Computed values

Crystal & Symmetry & Method & Result \\
\hline
C$_{12}$H$_{14}$Cl$_{2}$ & P2$_{1}$/c & r2SCAN+rVV10 & hole band mass in a direction inclined at 18° to [100] 3.7 m_0; m$_{h}$* (∥ b) 6.0 m_0; hole effective mass at 18° from the normal to the ab plane 8.5 m_0 \\
KBa$_{2}$PaS$_{5}$ & Immm & r2SCAN+rVV10 & electron mass parallel to the a-axis 2.0 m_0; electron m* (∥ c) 8.0 m_0; electron effective mass m$_{e}$* along the b direction 12 m_0 \\
Y$_{2}$Ag$_{6}$Al & P$\bar{3}$m1 & r²SCAN & magnitude of the Al quadrupole coupling constant 0.434 MHz; highest zero-field quadrupole resonance frequency of the Al nuclei 0.130 MHz \\
CaCuSF & P4/nmm & r²SCAN & electron effective mass 0.40 m_0 \\
Sc4MnRu3 & I4/mmm & r²SCAN & shear elastic modulus 57.9 GPa; modulus of elasticity 151 GPa; Poisson ratio (ν) 0.30; crystallographic density D$_{x}$ 6.62 g/cc; bulk modulus −V(∂P/∂V) 127 GPa; universal anisotropy 0.11 \\
Sr$_{2}$LaPtO$_{6}$ & P2$_{1}$/c & r²SCAN & mean Sr Bader volume 17.0 Å3; mean La Bader volume 17.8 Å3; mean Pt Bader volume 11.8 Å3; mean O Bader volume 14.1 Å3 \\
C16H26Cl2CoN2O2 & P-1 & r2SCAN+rVV10 & principal EFG component V$_{zz}$ at the N site -6.12 ×10²¹ V/m²; asymmetry parameter η of the N EFG tensor 0.41; magnitude of the N quadrupole coupling constant 3.02 MHz; highest zero-field quadrupole resonance frequency of the N nuclei 2.58 MHz; principal EFG component V$_{zz}$ at the Co site 10.7 ×10²¹ V/m²; asymmetry parameter η of the Co EFG tensor 0.40 \\
Hf4TiZn5 & P4/mmm & r²SCAN & B$_{0}$ 123 GPa \\
Fr2NaMoCl6 & Fm-3m & r2SCAN+U+rVV10 & ΔE$_{f}$ -1.93 eV per atom \\
Mg2Pt3Cu2 & Cmmm & r²SCAN & electronic density of states at the Fermi level N(E$_{F}$) 0.31 per eV per atom \\
Y$_{2}$Rh$_{2}$In$_{3}$ & C2/m & r²SCAN & number of electrons in occupied 5p states per In atom 2.2; centroid of the occupied In 5p PDOS (E$_{F}$ = 0) -2.97 eV \\
Ti5InSb2 & I4/mcm & r²SCAN & electronic density of states at the Fermi level N(E$_{F}$) 0.69 per eV per atom \\
Ta$_{2}$WRh & P4/mmm & r²SCAN & average QTAIM charge of Ta 1.01 e; average QTAIM charge of W -0.70 e; average QTAIM charge of Rh -1.33 e \\
TiTaFe$_{4}$ & F$\bar{4}$3m & r2SCAN with spin–orbit coupling & Ti orbital magnetic moment (spin quantization axis along a) -0.037 μB; Ta orbital magnetic moment (spin quantization axis along a) -0.011 μB; Fe orbital magnetic moment (spin quantization axis along a) 0.048 μB \\
La$_{2}$Rh$_{2}$AsPO$_{2}$ & P4mm & r²SCAN & ΔE$_{f}$ -2.22 eV per atom \\
Hf2PtP & P21/m & r²SCAN & number of electrons in occupied 5d states per Hf atom 3.1; centroid of the occupied Hf 5d PDOS (E$_{F}$ = 0) -2.83 eV; number of electrons in occupied 5d states per Pt atom 8.7; centroid of the occupied Pt 5d PDOS (E$_{F}$ = 0) -4.45 eV; number of electrons in occupied 3p states per P atom 3.8; centroid of the occupied P 3p PDOS (E$_{F}$ = 0) -4.60 eV \\